reaction Ru(EtCp)* → Ru(cyclo[C(CHCH3)CHCHCHCH])* + H* on Ru/Si-terminated CsCl-type RuSi(110) | rev-vdW-DF2 (remark: this method missed its lab check) | energy barrier for the surface reaction from the adsorbed initial state: 1.09 eV
tetragonal P42/nmc ZrO2 with In substituting 12.5% of the cation sites and charge-compensating vacancies on 3.12% of the O sites, fully relaxed, single Zr28In4O62 SQS | PBEsol (remark: not checked against measurements) | one third of the trace of the optical dielectric tensor: 5.50
gaseous tetrakis(ethylmethylamido)hafnium (Hf(NEtMe)4), C atom (bonded to 2 H, N and C; one of 4 alike), in the isolated-molecule limit | r²SCAN+rVV10 | bond length d(C-H): 1.10 Å | bond length d(C-N): 1.45 Å | length of the C–C bond: 1.52 Å
Ge(001)-(2×1):H, neutral Sn atom on Ge's site, in-plane supercell area 1.28 nm² | r²SCAN+rVV10 (remark: this method missed its lab check) | segregation energy to the 6th atomic layer from the 9th (negative = energetically favored): -0.01 eV
formation of Al(OH)2(NH2)(H2O) and AlCl(OH)2(H2O) from HCl and Al(OH)2(NHAl(OH)2(H2O))(H2O) in aqueous solution, non-ionized species at 1 mol·L⁻¹ in pure water, solvent not modeled explicitly | DLPNO-CCSD(T)/CBS//B3LYP-D4 plus ωB97M-V/SMD solvation (remark: checked against only a few measurements) | ΔG of reaction (25 °C): -76.2 kJ mol⁻¹
the gas-phase silylation Al(N(CH3)2)3 + SiH4 → Al(N(CH3)2)2(SiH3) + HN(CH3)2 | ωB97X-D3(BJ) | ΔS_rxn at 298 K and 1 bar: 56.1 J/(mol K) | change in zero-point energy on reaction: 9.3 kJ mol⁻¹
gaseous Hf(NH2)(NMe2)2, name: amidobis(dimethylamido)hafnium | ωB97M-V//ωB97X-D3(BJ) | Hf 5d character of the orbital vacated on vertical ionization: 59 % | Hf 6s character of the orbital vacated on vertical ionization: 35 % | √⟨r²⟩ of the orbital emptied upon vertical ionization: 1.8 Å
gas-phase dissociation RhCp(C2Me2)(CO) → RhCp(CO) + MeC≡CMe, C2Me2: 2-butyne | B2GP-PLYP-D3(BJ)//ωB97X-D3(BJ) (remark: not checked against measurements; a ground state's spin is unsure) | bond dissociation energy (BDE) at 0 K: 2.07 eV
clean (001) face of TiSi2 in the C54 structure, surface Ti atom (bonded to 8 Si, and to O of the adsorbate; level with the adsorbate-free surface's top heavy atom; one of 2 alike) beside intact adsorbed acetic acid, 0.64 nm⁻² coverage | r²SCAN ΔSCF on r²SCAN+rVV10 geometries (remark: its lab check passed, but had no case like this; the thin slab distorts; the surface is metastable, as it has a lower form) | Ti 2p3/2 core-level shift with respect to the substrate line: 0.54 eV | initial-state part of BE(Ti 2p3/2) − BE(substrate Ti 2p3/2): 0.89 eV | final-state component of the Ti 2p3/2 CLS (referenced to the substrate line): -0.35 eV
Co solute at the Cu Σ5(310)[001] STGB (fcc), taking the place of copper atoms, 4.95 solute atoms per square nanometre | r²SCAN + Landauer transport (remark: this method missed its lab check on pure metals' clean boundaries; the functionals differ widely on the added resistance; what a magnetic solute adds depends strongly on the functional) | spin-up specific resistance: 0.299 fΩ m² | AR_↓: 0.434 fΩ m²
In-Ga-Zn oxide (amorphous, 4:1:1 metal atomic ratio), Zn atom (bonded to 4 O at 1.89 to 2.13 Å), defect-free, melt-quenched sample 3 | HSE06 on r²SCAN geometries (remark: such values missed their lab check; a learned potential made the glass) | ⁶⁷Zn quadrupole coupling C_Q (eQV_zz/h): 23.2 MHz
•Si≡O3 defect near the interface of SiO2 on Si-strained Si0.75Ge0.25(001), 3.6 Å into the amorphous SiO2 from interface 2, total charge 0, reaction: Si-F + H2O → Si-OH + HF | HSE06 (remark: one path at one site in one model; the products have a lower arrangement; not checked against measurements) | activation energy for the reverse reaction, Ea,r: 0.63 eV | energy difference between final and initial states, E_f − Ei: 0.67 eV
In-Ga-Zn oxide (amorphous, 2:1:1 metal atomic ratio), O atom (of a hydroxyl; neighbours Ga at 2.06 Å (which has 5 O), In at 2.12 Å (5 O), Zn at 2.21 Å (4 O); H at 0.980 Å; 0.98 Å from the defect) at interstitial H (charge -1; as a hydroxyl; nearest metals In at 2.5 Å, Zn at 2.6 Å, Ga at 2.6 Å, In at 2.6 Å and In at 3.0 Å) | LAK on r²SCAN geometries (remark: such values missed their lab check; a learned potential made the glass; it may ionize in a larger cell; metals trap two of the electrons, and in HSE06 such forms are almost never as stable as charge +1; includes a lasting rearrangement of the glass) | ¹⁷O NMR quadrupolar coupling parameter C_Q: -5.38 MHz | quadrupolar asymmetry parameter ηQ: 0.28
glassy InGaZnO4, O atom (bonded to 3 In and 1 Zn; 3.11 Å from the defect) at an O vacancy holding two H (charge +2; as one H on metal and a hydroxyl; the missing O was bonded to 2 In and 1 Zn; nearest metals In at 2.0 Å, In at 2.3 Å, Zn at 2.7 Å, Ga at 3.4 Å and Ga at 3.6 Å) | r2SCAN (remark: such values missed their lab check; a learned potential made the glass; the structure isn't a minimum in HSE06) | ¹⁷O NMR quadrupolar coupling parameter C_Q: -1.45 MHz | quadrupolar asymmetry parameter ηQ: 0.16
CCCCC dissociation into CCC and C2 on the Si-terminated (011) surface of MnP-type RhSi (lattice axes b < a < c) | r²SCAN+rVV10//rev-vdW-DF2 (remark: not checked against measurements) | reaction energy at infinite separation of the adsorbed species: 0.78 eV
an isolated pair of neutral Mg and W atoms, lowest electronic state found, relative to the separate atoms | scalar-relativistic MP2 (remark: not checked against measurements) | pair potential V(r) at r = 0.25 Å: 8432.1 eV | pair potential V(r) at r = 0.3 Å: 5350.7 eV | pair potential V(r) at r = 0.35 Å: 3563.2 eV | pair potential V(r) at r = 0.4 Å: 2474.6 eV | pair potential V(r) at r = 0.45 Å: 1768.7 eV | pair potential V(r) at r = 0.5 Å: 1283.6 eV
added indium atom in amorphous SiO2 of normal density made by bond switching, Fermi level in the centre of the gap | PBEsol on r²SCAN geometries (remark: not checked against measurements; the glass is a bond-switching model) | most stable charge state: 1 e
the gas-phase reaction AlHF2 → AlF2 + H | ωB97M(2)//PBE0-D3(BJ) (remark: not checked against measurements) | bond strength as the dissociation enthalpy at T = 298 K: 355.3 kJ mol⁻¹
ScAl (space group Pm-3m), Al vacancy | r²SCAN + transition-state theory with r²SCAN vibrations (remark: this method missed its lab check on diffusion in compounds) | lg D of the migrating defect, D in cm² s⁻¹, 300 °C: -17.5
Nb substituting for Mo adjacent to V_S in free-standing monolayer 2H-MoS2 | r²SCAN+rVV10 (remark: such values missed their lab check) | charge-state transition level (1+/0) referenced to the VBM: -0.27 eV | charge-state transition level (1+/0) under the CBM: 2.04 eV | (+1/0) charge transition level relative to the vacuum level: -6.43 eV | charge-state transition level (0/1-) referenced to the VBM: 0.66 eV | charge-state transition level (0/1-) under the CBM: 1.11 eV | (0/-1) charge transition level relative to the vacuum level: -5.50 eV
zinc oxide ZnO, Zn-site C (C_Zn), defect charge +2, C in a relaxed off-site position, scattering by free carriers excluded, 1e20 defects per cm³ | r²SCAN + T-matrix and Boltzmann transport (remark: this method missed its lab check on dopants that give free carriers; rough, as an atom is too loosely held to be harmonic) | mode-averaged phonon scattering rate at 1.5 THz due solely to defect-induced mass disorder: 0.51 ns⁻¹ | mode-averaged phonon scattering rate at 2 THz due solely to defect-induced mass disorder: 1.5 ns⁻¹ | mode-averaged phonon scattering rate at 3 THz due solely to defect-induced mass disorder: 11 ns⁻¹ | mode-averaged phonon scattering rate at 4 THz due solely to defect-induced mass disorder: 30 ns⁻¹
P + Br system (two neutral atoms in free space), energies in the center-of-mass system, collision at zero impact parameter, lowest state found | scalar-relativistic LDA (remark: not checked against measurements) | turning-point distance for a collision energy of 1 eV: 1.651 Å | turning-point distance for a collision energy of 3 eV: 1.590 Å | turning-point distance for a collision energy of 10 eV: 1.455 Å | turning-point distance for a collision energy of 30 eV: 1.263 Å | turning-point distance for a collision energy of 100 eV: 0.993 Å | turning-point distance for a collision energy of 300 eV: 0.732 Å
Au (space group Fm-3m), Pt on Au's site | LAK + defect scattering theory (remark: spin-orbit coupling would change it) | dilute-limit defect resistivity per at.%: 0.634 μΩ cm per at.%
α-quartz GeO2 (space group P3121), vacancy of Ge, charge -1, spin 1/2, about C1 symmetry, nucleus: O with 2 Ge at 1.74 to 1.75 Å, 2.87 Å from the atom with the most spin | PBEsol on HSE06 geometries (remark: this charge is never the stable one; another electronic state than HSE06's) | isotropic hyperfine parameter a for ¹⁷O: 1.45 MHz | anisotropic part b of the ¹⁷O hyperfine interaction (A∥ = a_iso + 2b): -0.47 MHz | ¹⁷O CQ: -7.59 MHz | net spin within the atom's Voronoi cell: 0.000 electrons